First-principles data

[optB88-vdW on rev-vdW-DF2 geometries] 4H-polytype SiC(0001) with every topmost Si atom bearing one OH, ordered monolayer of the silanetriol C7H10O3Si (O-H* + R-Si(OH)3 → O-Si(OH)2R* + H2O, R = benzyl), surface density 4.07 molecules per nm², 2 in each cell (remark: not checked against measurements; on the hexagonally stacked one of this polytype's two terraces; the silanes aren't cross-linked): SAM formation energy per molecule vs the unfunctionalized surface and gas-phase precursor (negative if exothermic) = -0.93 eV
[BEEF-vdW on rev-vdW-DF2 geometries] clean TiO₂ anatase (101), ordered monolayer of the carboxylic acid C7H5F9O2 (R-COOH → RCOO* + H*, R = 1H,1H,2H,2H-perfluorohexyl, H* on a surface anion), surface density 3.45 molecules per nm², 2 in each cell (remark: not checked against measurements): SAM formation energy per molecule vs the unfunctionalized surface and gas-phase precursor (negative if exothermic) = -1.36 eV